| Compound | Symmetry | Case | Theory | Remark | Surface energy γ [J m-2] |
|---|---|---|---|---|---|
| Ca13Pb2Ti15Tc2O48 (0 1 1) surface | P1 | - | r²SCAN | - | 1.20 |
| Ca3CdS4 (1 1 0) surface | Pm-3m | - | r2SCAN+rVV10 | - | 0.84 |
| Hf7Ta5N18 (01-13) surface | P3 | - | r²SCAN | - | 1.72 |
| MnAg5In2 (1 0 1) surface | Pmm2 | - | r²SCAN | - | 0.93 |
| Be13Al2Si13P28 | P1 | (101) surface | r²SCAN | may be polar | 1.33 |
| CdAlBS4 (1 0 3) surface | I-4 | - | r2SCAN+rVV10 | - | 0.64 |
| BaCaSn (1 1 2) surface | Pnma | - | r²SCAN | - | 0.65 |
| Zr3Ir3SiP2 | P-62m | (21-31) surface | GGA-PBEsol | - | 2.10 |
| Al3TaN4 (10-10) surface | P63mc | - | r²SCAN | - | 2.30 |
| LiRh2O4 | P2/m | (001) surface | r²SCAN | - | 0.37 |
| Zn7Ge(SH)8Cl8 (1 -1 1) surface | P1 | - | r²SCAN | - | 0.24 |
| Y2Mg7 (10-11) surface | R3m | - | r²SCAN | - | 0.70 |